Computed values

Compound & Symmetry & System & Functional & Remark & Result \\
\hline
single S atom on a pristine freestanding h-BN monolayer & - & - & HSE06-D3(BJ) on r²SCAN+rVV10 geometries & r2SCAN+rVV10 missed the one such barrier measured; bonds of the sheet break open; the atom probably desorbs more easily than it passes; partly strain, at r2SCAN+rVV10's lattice constant & barrier height for translocation through the sheet starting from where it lands 6.89 eV \\
Si & - & substitutional nickel dopant, charge -1, spin 1/2, about Cs symmetry, nucleus: Si with 4 Si at 2.36 Å, 5.98 Å from the atom with the most spin, mean of 2 alike & DD-PBE0 on HSE06 geometries & not the lowest state that a search found; the ground state is unsure & net unpaired spin inside the atomic Voronoi polyhedron 0.027 electrons \\
gas-phase silylation Pt(CH3)2(cod) + Si2H6 → Pt(SiH3)(CH3)(cod) + SiH3CH3 & - & cod: 1,5-cyclooctadiene & PW6B95-D3(BJ)//ωB97X-D3(BJ) & not checked against measurements; a run didn't converge & relative enthalpy ΔH of the singlet TS in step 1 of 2 at 298 K (separated reactants as zero) 61.4 kJ mol⁻¹ \\
gas-phase reaction SeHPh → Se + C6H6 & - & - & r²SCAN-D4//PBE0-D3(BJ) & not checked against measurements; the program warned about an electronic state; the products need a change of spin & one-step enthalpic barrier at 298 K 188.4 kJ mol⁻¹ \\
polar orthorhombic Hf$_{0.5}$Zr$_{0.5}$O$_2$ with Ce substituting for 6.25% of the cations & - & one Hf$_{15}$Zr$_{15}$Ce$_2$O$_{64}$ quasi-random supercell as a single-domain (111) film, equibiaxial strain of +2%, Voigt axes set with 1 on the long axis and 3 on the polarization vector counted from the fluorite structure & r²SCAN+rVV10 & not checked against measurements & elastic modulus C44 83 GPa; elastic modulus C55 69 GPa; elastic modulus C66 108 GPa \\
amorphous In-Ga-Zn oxide (In:Ga:Zn = 1:2:1) & - & O atom (bonded to 1 Ga and 3 Zn at 1.92 to 2.05 Å), defect-free, quenched sample 1 & DFT-r2SCAN & such values missed their lab check; a learned potential made the glass & NQCC C_Q for ¹⁷O 1.37 MHz; electric-field-gradient (EFG) asymmetry η 0.22 \\
TeZn & - & interstitial silicon & r²SCAN+rVV10 & the spin is unsure; a lower state may be missing & number of unpaired spins in charge state +2 0.0; number of unpaired spins in charge state 0 0.0; number of unpaired spins in charge state -1 1; number of unpaired spins in charge state -2 0.0; Si local moment for q = -1 (PAW sphere) 0.11 Bohr magnetons \\
substitutional F at the O site in amorphous InGaZnO$_4$ quenched at 270 K/ps & - & O site coordinated by two Ga (1.88, 2.22 Å) and two In (2.18, 2.30 Å) in the pristine host, Fermi level at CBM, relative to ½F$_2$ and ½O$_2$ & HSE06 (relaxed in HSE06) & a learned potential made the glass; not checked against measurements; one site in one model; may include the glass's own relaxation & energy required to form the defect in charge state +1 -0.46 eV \\
fluorinated bixbyite In2O3(111), with 10.1 F per nm² & - & etch step *InF4 + *O + HF(g) + HF(g) → *InF4-F + *O-H + HF(g) (HF splitting its H-F bond over InF4 and O, with a second HF as the proton's relay), 1.78 nm² cell & ωB97M-V//r²SCAN+rVV10 & not checked against measurements; a barrierless path may exist; a higher saddle may lie on the way; other bonds change too; the saddle covers only a later part of the step; the saddle may be that of another motion; the surface has many forms, and lower ones may exist & E(TS) − E(adsorbed state) 0.57 eV; max_(i<j) (E$_j$ − E$_i$) along the reaction path, including desorption 1.06 eV \\
amorphous In-Ga-Zn oxide (In:Ga:Zn = 1:1:2) & - & O atom (bonded to 1 In and 2 Ga; 2.92 Å from the defect) at an O vacancy (charge 0; the missing O was bonded to 1 Ga and 2 Zn; nearest metals Ga at 1.5 Å, Zn at 1.6 Å, Zn at 2.0 Å, Zn at 3.5 Å and Zn at 3.6 Å) & HSE06 on r²SCAN geometries & such values missed their lab check; a learned potential made the glass & NQCC C_Q for ¹⁷O 6.32 MHz \\
zinc-blende Ge$_{0.5}$Si$_{0.5}$ & F-43m & hafnium substitutional on germanium, ordered structure, neutral charge state, off-center Hf & PBEsol (partly with r²SCAN force constants) + T-matrix and Boltzmann transport & the same calculation in r2SCAN missed its lab check; from a small supercell, whose images affect the defect strongly; the real, disordered material conducts heat much less well & defect concentration at which κ$_{latt}$(300 K) is 10% below its defect-free value 7.6e+17 cm^-3; defect concentration at which κ$_{latt}$(300 K) is 50% below its defect-free value 2e+19 cm^-3 \\
Al-doped polar orthorhombic HfO$_2$ (Pca2₁) with Al on 6.25% of cation sites and charge-compensating vacancies on 1.56% of O sites & - & epitaxial constraint: polar phase (001), biaxial strain -3%, orientation of lowest energy for this phase, 1 SQS, Hf$_{30}$Al$_2$O$_{63}$ & DFT-r2SCAN & not checked against measurements & shortest pseudocubic lattice parameter 4.860 Å; pseudocubic lattice parameter b$_{pc}$, with a$_{pc}$ ≤ b$_{pc}$ ≤ c$_{pc}$ 5.086 Å; long-axis lattice parameter of the pseudocubic cell 5.296 Å \\
2H-WS2 (P63/mmc) with P on 6.25% of the S sites (2.3×10²¹ cm⁻³) & - & bulk layered crystal, periodic array of neutral dopants, at the undoped r2SCAN+rVV10 lattice, no spin-orbit coupling & HSE06 on r²SCAN+rVV10 geometries & not checked against measurements & energy of the conduction valley at 0.25 of the way from K to H relative to the band edge (undoped host) 0.125 eV; change on doping in the energy of the conduction valley at 0.25 of the way from K to H relative to the band edge -0.014 eV \\
the gas-phase dissociative electron attachment e⁻ + RhH(CO)3 → Rh(CO)3 + H⁻ & - & - & B2GP-PLYP-D3(BJ)//ωB97X-D3(BJ) & not checked against measurements & thermochemical reaction threshold ΔE(0 K) 2.45 eV \\
CuAl2 & I4/mcm & C-N pair (interstitial C and interstitial N), θ phase structure, 96-site supercell, 2.78 Å apart, sharing 2 host neighbours, C beside 4 Al, N beside 4 Al & PBEsol on rescaled r²SCAN geometries & not checked against measurements & binding energy E$_b$ (positive values indicate an attractive interaction) -0.554 eV \\
NZr & Fm-3m & silver diffusion via vacancies, substitutional on the Zr site, paired with V_Zr & PBEsol on r²SCAN geometries & not checked against measurements & solute–vacancy binding enthalpy at 0 K (positive when the pair is bound) 0.01 eV \\